| Crystal | Space group | Case | Theory | Remark | Average electron effective mass [mₑ] |
|---|---|---|---|---|---|
| Pb2BiNbO6 | I4/m | - | DFT-PBEsol | - | 0.39 |
| As$_2$O$_7$Zn$_2$ | C2/m, monoclinic | -1% strain applied along the [010] axis | DFT-r2SCAN | - | 0.31 |
| Al4Te2SeS | P3m1, no. 156 | - | PBEsol+D3 | - | 0.45 |
| O$_4$SnZr | C2, monoclinic | (001) biaxial strain, ε = +0.5% | DFT-PBEsol | - | 0.79 |
| Al$_2$H$_8$Mg | - | 2D sheet, biaxially strained in plane by +1% | DFT-PBEsol | - | 0.39 |
| AlGe2TaO6 | Fm-3m | at 2.5 GPa | DFT (LDA) | - | 0.27 |
| Al$_2$GaInO$_6$ | Cm, monoclinic | (010) biaxial strain, ε = +4.5% | DFT-PBE | - | 0.28 |
| 2H-Se$_2$W | - | - | rVV10 | - | 0.52 |
| W3MoS8 | Pmm2 | -0.5% biaxial strain in the (010) plane | PBE+D3(BJ) | doubtful | 0.58 |
| BaO$_6$SrTi$_2$ | P4/mmm, tetragonal | - | DFT-PBE | - | 0.58 |
| Hf$_3$N$_8$Pb$_3$ | Imm2, orthorhombic | - | DFT-r2SCAN | doubtful: the gap is so narrow that the bands may be inverted | 0.16 |
| CrO$_3$ | Ama2, orthorhombic | - | r2SCAN+rVV10 | doubtful: the k-points may have missed a band edge, or a crossing of bands | 5.58 |
| S$_3$Se$_5$Sn$_3$Ti | P3m1, trigonal | - | DFT-r2SCAN | doubtful | 0.83 |
| GaN$_4$ScY$_2$ | R-3m, rhombohedral | [1-100] axis strained by -4.5%, remaining dimensions unchanged | DFT-r2SCAN | doubtful | 0.32 |
| NbReS4 | - | sheet | DFT-PBE | doubtful: the k-points may have missed a band edge, or a crossing of bands | 0.88 |
| CuScCl4 | P2/m | - | DFT-r2SCAN | doubtful | 1.78 |